Computed values

Sc12C5N [C2/m] by r²SCAN => bulk modulus K 87 GPa
Sn₃AlBa₄ [No. 25] by r²SCAN => bulk modulus K 29 GPa
Ba3Au2As4 [C2/m] by r2SCAN+rVV10 => bulk modulus K 52 GPa
La3Mg2Al7 [R-3m] by r²SCAN => bulk modulus K 67 GPa
RhTi₆Sb₂ [No. 189] by r²SCAN => bulk modulus K 133 GPa
Ca2GeSi2 [C2/m] by r²SCAN => bulk modulus K 52 GPa
In₅NbTi₄ [No. 123] by r²SCAN => bulk modulus K 100 GPa
Fe₁₁WLa [No. 44] by r²SCAN => bulk modulus K 131 GPa